Computed values

## N diffusion in fcc Rh (bulk)
r2SCAN results
remark: this method missed its lab check
E(substitutional N) − E(most stable N state there): 1.39 eV
excess energy of N on an interstitial site over the most favorable N configuration there: 0.00 eV

## N diffusion in bulk bcc Mo
RPBE results
remark: the same calculation in r2SCAN missed its lab check
E(substitutional N) − E(most stable N state there): 0.87 eV
excess energy of N on an interstitial site over the most favorable N configuration there: 0.00 eV